Calculated properties

| formula | case | functional | remark | harmonic wavenumber [cm^-1] | harmonic vibrational frequency upon H-to-D isotopic substitution [cm^-1] |
|---|---|---|---|---|---|
| α-cristobalite SiO2(101) with a single-silanol density of 4.9 nm⁻² | band of the Zr-N stretch of N bonded to two C and Zr (mixed with the rock of CH3 bonded to N; one mode per cell) at the reacting site after the step Hf-O-H* + Zr(NMe2)4 → Hf-O-Zr(NMe2)3* + HNMe2 (earlier: HfCl4 binds at O-H and loses Cl as HCl, then H2O replaces the grafted group's Cl with OH, releasing HCl (three times)), 1.6 nm² cell | r2SCAN+rVV10 | such values missed their lab check in r2SCAN+rVV10; the product may have lower forms | 524 | 467 |